Simulation summary

gaseous SiFI2⁻, singlet, anion of: fluorodiiodosilyl radical / ωB97X-D3(BJ) / zero-point energy 0.111 eV
gas-phase ion-pair formation e⁻ + Ni(CO)3(PMe3) → Ni(CO)2(PMe3)⁻ + CO⁺ + e⁻ / PBE0-D3(BJ)//ωB97X-D3(BJ) (remark: not checked against measurements; the double hybrid and the other functionals disagree) / thermochemical threshold energy at 0 K 14.82 eV
non-crystalline InGaZnO₄ formed by cooling at 3 kelvin per picosecond, Zn atom (bonded to 4 O; 2.80 Å from the defect) at an O vacancy holding two H (charge +2; as one H on metal and a hydroxyl; the missing O was bonded to 2 In and 1 Ga; nearest metals Ga at 1.9 Å, In at 2.0 Å, In at 2.3 Å, Ga at 3.3 Å and Zn at 3.6 Å) / r2SCAN meta-GGA (remark: not checked against measurements; a learned potential made the glass; without the cell's charged background, about 0.2 eV higher per unit of positive charge; with the core hole its sign may differ) / initial-state Zn 1s binding-energy shift (relative to its element's mean in the defect-free film) 0.10 eV / initial-state Zn 1s binding-energy shift (relative to the same atom without the defect) 0.57 eV
a-InGaZnO (In:Ga:Zn = 3:1:2), Zn atom (bonded to 4 O; 3.95 Å from the defect) at an O vacancy holding one H (charge +1; as H on metal; the missing O was bonded to 1 In, 1 Ga and 2 Zn; nearest metals Zn at 2.0 Å, Zn at 2.0 Å, In at 2.5 Å, Ga at 2.9 Å and Ga at 3.2 Å) / r2SCAN meta-GGA (remark: such values missed their lab check; a learned potential made the glass) / quadrupole coupling C_Q of ⁶⁷Zn 27.1 MHz / field-gradient asymmetry η 0.69